Computed values

r2SCAN+rVV10 predicts that the reaction O-H* + Hf(NMe2)4 → O-Hf(NMe2)3* + HNMe2 (Hf(NMe2)4 = tetrakis(dimethylamido)hafnium) at a full inhibitor layer of methanesulfonic acid (bound by MeSO3H + OH* → CH3SO3* + H2O; 3.4 per nm²), less one molecule per cell, on amorphous SiO2 surface with an OH density of 4.1 nm⁻² (surface cell area 1.45 nm²) (remark: an unconfirmed saddle; one patch of a glass that a learned potential made; the slab has a lower form) has a reacting H-N distance at the transition state of 1.04 Å, a reacting Hf-O distance at the transition state of 3.09 Å, a reacting O-H distance at the transition state of 1.70 Å and a reacting Hf-N distance at the transition state of 2.34 Å.
DFT-r2SCAN gives an O atom (bonded to 2 In and 2 Zn; 3.95 Å from the defect) at interstitial H (charge -1; as a hydroxyl; nearest metals Zn at 2.4 Å, Zn at 2.5 Å, Zn at 2.6 Å, In at 3.3 Å and Ga at 3.4 Å) in low-density a-InGaZnO4 (ρ = 5.53 g/cm³) (remark: not checked against measurements; a learned potential made the glass; it may ionize in a larger cell; metals trap two of the electrons, and in HSE06 such forms are almost never as stable as charge +1; includes a lasting rearrangement of the glass; without the cell's charged background, about 0.2 eV higher per unit of positive charge; with the core hole its sign may differ) an O 1s BE shift (initial state only) vs. mean O BE of the defect-free film of 0.12 eV and an initial-state contribution to the O 1s binding energy shift, referenced to the same atom with no defect present of -0.07 eV.
r2SCAN on HSE06 geometries gives substitutional selenium (SeSi) in diamond cubic Si (charge +1, spin 1/2, about Td symmetry, nucleus: Si with 4 Si at 2.36 Å, 5.83 Å from the atom with the most spin, mean of 12 alike) (remark: the isotropic part lacks core polarization) a ²⁹Si isotropic hyperfine coupling constant of -13.0 MHz and an axial component b of the ²⁹Si hyperfine tensor (A∥ = a + 2b) of -0.43 MHz.
transition-state theory on rev-vdW-DF2//r2SCAN+rVV10 gives the reaction N-H* + B2H6 → N-B2H5* + H2 on amorphous Si2N2O slab bearing NH2 (1.7 nm⁻²), OH (3.4 nm⁻²) and NH (3.4 nm⁻²) (1.18 nm² periodic slab, gas held at 10 Pa) (remark: this method missed its lab check on sticking probabilities; a lower path may exist; its edge-sharing tetrahedra may be unusually reactive; one patch of a glass that a learned potential made; other bonds change too; the slab has a lower form; with estimated vibrations) a log10 of the rate constant from the adsorbed state in s⁻¹ at 250 °C of 0.8.
optB88-vdW//rev-vdW-DF2 predicts that the reaction tmm* → CH2C(CH)CH2* + H* on Ru(0001) (tmm: trimethylenemethane) (remark: not checked against measurements) has a reaction energy with each species adsorbed separately of 0.34 eV.
HSE06 on r2SCAN+rVV10 geometries predicts that the 4-cation-layer unsupported (010) slab of polar Pmn2_1 HfO2 (orientation given in the axes of a 3.4 × 5.1 × 3.8 Å cell, both faces clean) (remark: not checked against measurements) has a surface energy (mean of both faces) of 0.86 J m-2, an E − E(bulk monoclinic P21/c) of 483.3 meV per cation, a polymorph energy of the bulk from which the slab was cut, measured from the monoclinic (P21/c) bulk of 135.6 meV per cation and a vacuum-level difference ΔE_vac between the two sides (absolute value) of 0.00 eV.
HSE06-D3(BJ)//r2SCAN+rVV10 predicts that the reaction OH* + phenol → OPh* + H2O on amorphous Al2O3 surface with an OH density of 7.2 nm⁻² (surface cell area 1.11 nm²) (remark: not checked against measurements; one patch of a glass that a learned potential made; the slab has a lower form) has a reaction energy to the adsorbed products, relative to the separated reactants of -0.76 eV.
DD-PBE0 + transition-state theory with r2SCAN prefactors predicts that H_i defect in amorphous Ga-Zn oxide, cation ratio Ga:Zn = 1:2 (model 7 (156 atoms/cell)) (remark: a learned potential made the glass; the activation energy is too high, to judge by measurements) has an activation energy for defect diffusion (charge +1, 100–400 °C) of 1.45 eV and a base-10 logarithm of the diffusivity prefactor D0 in cm²/s in the +1 charge state, 100–400 °C of -1.2.
r2SCAN+rVV10//rev-vdW-DF2 predicts that CCCCC(ads) → CCCC(ads) + C(ads) on Mo(110) (remark: not checked against measurements) has a reaction energy with each species adsorbed separately of -0.77 eV.